DFT results

Formula & Symmetry & Method & Remark & ΔE_mix vs. P4/mbm Ti₃Si₂ and P4/mbm Zr₃Si₂ [meV per atom] \\
\hline
tetragonal Zr₂TiSi₂ & P4/mbm & vdW-DF & doubtful: it includes the strain energy of another functional's geometry & -8.223 \\